DFT results

According to the RPA on parting layers (on PBEsol's orbitals, with r2SCAN+rVV10's spacing and relaxation), InSnF3 (space group Cm) has an exfoliation energy in the random phase approximation of 7.2 meV/Å². According to the RPA on parting layers (on PBEsol's orbitals, with r2SCAN+D4's spacing and relaxation), Bi$_{2}$OSe$_{2}$ (space group P4/nmm) has an exfoliation energy in the random phase approximation of 34.5 meV/Å². At the the RPA on parting layers (on PBEsol's orbitals, with r2SCAN+D4's spacing and relaxation) level, ordered ZrSe$_{1.5}$S$_{1.5}$ (space group Pm) shows an exfoliation energy in the random phase approximation of 16.1 meV/Å². According to the RPA on parting layers (on PBEsol's orbitals, with r2SCAN+D4's spacing and relaxation), ordered Hf$_{0.5}$Zr$_{0.5}$S$_{3}$ (space group Pm) has an exfoliation energy in the random phase approximation of 17.5 meV/Å². At the the RPA on parting layers (on PBEsol's orbitals, with r2SCAN+D4's spacing and relaxation) level, AgAlP$_{2}$Se$_{6}$ (space group C2) shows an exfoliation energy in the random phase approximation of 14.9 meV/Å². According to the RPA on parting layers (on PBEsol's orbitals, with r2SCAN+rVV10's spacing and relaxation), Mg$_{5}$O$_{4}$(OH)$_{2}$ (space group P$\bar{3}$m1) has an exfoliation energy in the random phase approximation of 23.1 meV/Å². At the the RPA on parting layers (on PBEsol's orbitals, with r2SCAN+D4's spacing and relaxation) level, PrO(NO3) (space group Pcca) shows an exfoliation energy in the random phase approximation of 15.6 meV/Å². At the the RPA on parting layers (on PBEsol's orbitals, with r2SCAN+D4's spacing and relaxation) level, Ag$_{2}$PtF$_{6}$ (space group R$\bar{3}$) shows an exfoliation energy in the random phase approximation of 16.1 meV/Å². At the the RPA on parting layers (on PBEsol's orbitals, with r2SCAN+rVV10's spacing and relaxation) level, Pb$_{2}$SeI$_{2}$ (space group R$\bar{3}$m) shows an exfoliation energy in the random phase approximation of 10.4 meV/Å². According to the RPA on parting layers (on PBEsol's orbitals, with r2SCAN+D4's spacing and relaxation), Li$_{2}$HfI$_{6}$ (space group R$\bar{3}$) has an exfoliation energy in the random phase approximation of 10.0 meV/Å². At the the RPA on parting layers (on PBEsol's orbitals, with r2SCAN+rVV10's spacing and relaxation) level, GaSeCl (space group Pnnm) shows an exfoliation energy in the random phase approximation of 11.5 meV/Å². According to the RPA on parting layers (on PBEsol's orbitals, with r2SCAN+rVV10's spacing and relaxation), chromium(III) oxychloride (CrOCl) (space group Pmmn) has an exfoliation energy in the random phase approximation of 12.1 meV/Å².